[CCSD(T)//ωB97X-D3(BJ)] gas-phase dissociation BMe(NMe3) → BMe + NMe3 (remark: not checked against measurements): BDE(0 K) = 0.56 eV